compound & space group & case & method & result & experiment \\
\hline
InSb3Se2Te4 & Pm & - & PBE+D3(BJ) & density ρ 6.535 g/cm^3; mean nearest-neighbor separation 2.915 Å; cell length a 7.209 Å; lattice parameter b 4.195 Å; unit cell dimension c 9.917 Å; conventional unit-cell parameter β 103.3 ° & - \\
strontium lithium iron oxide SrLiFeO3 & P2/m & - & DFT (PBEsol) & density ρ 4.309 g/cm^3; mean nearest-neighbor separation 1.941 Å; cell length a 5.946 Å; lattice parameter b 3.427 Å; unit cell dimension c 7.918 Å; conventional unit-cell parameter β 108.6 ° & - \\
cobalt nickel silicide Co3NiSi8 & Pm-3m & ε_[110] = +2%, uniaxial & r2SCAN meta-GGA & density ρ 5.030 g/cm^3; mean nearest-neighbor separation 2.299 Å; d_min(Co–first shell) 2.296 Å; longest Co bond length in the first coordination shell 2.312 Å; average Poisson strain -0.606 % & - \\
ordered Ta0.5Nb0.5S2 & P-6m2 & - & PBE+D3(BJ) & density ρ 5.907 g/cm^3; mean nearest-neighbor separation 2.466 Å; cell length a 3.302 Å; unit cell dimension c 11.97 Å; Nb-site bond length averaged over the 6 nearest neighbours 2.465 Å & - \\
Y2O3 & P42/mcm & - & r2SCAN meta-GGA & density ρ 4.701 g/cm^3; mean nearest-neighbor separation 2.240 Å; cell length a 5.346 Å; unit cell dimension c 5.582 Å; Y-site bond length averaged over the 6 nearest neighbours 2.294 Å & Y2O3 (Ia-3): density 5.01 g/cm³ (theoretical density) \\
gallium indium arsenide Ga5InAs6 & P3m1 & - & r2SCAN meta-GGA & density ρ 5.333 g/cm^3; mean nearest-neighbor separation 2.463 Å; cell length a 4.059 Å; unit cell dimension c 19.92 Å; In-site bond length averaged over the 4 nearest neighbours 2.580 Å & - \\
Co2PF & R-3m & - & DFT (PBEsol) & density ρ 6.899 g/cm^3; mean nearest-neighbor separation 2.216 Å; cell length a 2.681 Å; unit cell dimension c 19.47 Å; Co-site bond length averaged over the 6 nearest neighbours 2.243 Å & - \\
zirconium niobium nitride ZrNb5N6 & Cmmm & - & DFT (PBE) & density ρ 8.090 g/cm^3; mean nearest-neighbor separation 2.193 Å; cell length a 4.419 Å; lattice parameter b 13.35 Å; unit cell dimension c 4.452 Å; Zr-site bond length averaged over the 6 nearest neighbours 2.214 Å & - \\
ruthenium cobalt silicide RuCoSi2 & P21 & - & DFT (PBEsol) & density ρ 7.575 g/cm^3; mean nearest-neighbor separation 2.322 Å; cell length a 4.557 Å; lattice parameter b 4.558 Å; unit cell dimension c 4.564 Å; conventional unit-cell parameter β 90.21 ° & - \\
Ag-Cu-Pd-Bi compound AgCuPdBi & F-43m & - & r2SCAN meta-GGA & density ρ 11.22 g/cm^3; mean nearest-neighbor separation 2.860 Å; cell length a 6.605 Å; Bi-site bond length averaged over the 8 nearest neighbours 2.860 Å & - \\
yttrium lutetium oxide YLuO3 & P-3m1 & - & DFT (PBEsol) & density ρ 8.155 g/cm^3; mean nearest-neighbor separation 2.225 Å; cell length a 3.584 Å; unit cell dimension c 11.42 Å; Y-site bond length averaged over the 7 nearest neighbours 2.342 Å & - \\
GeSb2Te4 & R3m & - & rVV10 & density ρ 5.986 g/cm^3; mean nearest-neighbor separation 3.028 Å; cell length a 4.353 Å; unit cell dimension c 41.92 Å; average first-shell bond length around the Te site 3.093 Å & GeSb2Te4 (stable, layered, R-3m): density 6.467 g/cm³ (calculated from lattice parameters) \\